PET-OMat-S (machine-learned potential) predicts that delta-Pd2Al3 (space group P-3m1) has a volume of 16.3 Å³ per atom.
DFT (r2SCAN) gives trigonal In4Ga2N3As3 (space group P3m1, No. 156) a volume of 19.9 Å³ per atom.